{"formula": "B interstitial impurity inside a free-standing octahedral (1T) PtSe₂ monolayer", "xc": "r2SCAN+rVV10", "remark": "not checked against measurements", "binding energy of the free neutral atom to the sheet (positive if bound) [eV]": 5.05}